{"formula": "LiCaSi2", "sg": "Pnma", "xc": "r²SCAN", "calcium 3d density of states at the Fermi energy per eV per calcium atom": 0.42, "silicon 3p density of states at the Fermi energy per eV per silicon atom": 0.40}